diamond-cubic germanium [Fd3̄m], Cu_Ge center, at the measured lattice, charge -1, spin 1, about C3v symmetry, nucleus: Ge with 1 Cu at 2.31 Å and 3 Ge at 2.45 Å, 2.31 Å from the atom with the most spin by DD-PBE0 on HSE06 geometries (remark: the ground state is unsure; probably depends on the cell's size; sensitive to the k-mesh; rough, as it's sensitive to the k-mesh; the isotropic part lacks core polarization) → ⁷³Ge isotropic HF parameter a 3.86 MHz, ⁷³Ge dipolar hyperfine constant T (A∥ = a_iso + 2T) 0.05 MHz
zinc-blende Si₀.₅Ge₀.₅ [F4̄3m], Fe_Si center, an ordered alloy, charge -2, spin 2, about Td symmetry, nucleus: Ge with 4 Si at 2.40 Å, 8.21 Å from the atom with the most spin, mean of 24 alike by r2SCAN on HSE06 geometries (remark: the isotropic part lacks core polarization) → ⁷³Ge isotropic HF parameter a 0.93 MHz, ⁷³Ge dipolar hyperfine constant T (A∥ = a_iso + 2T) -0.01 MHz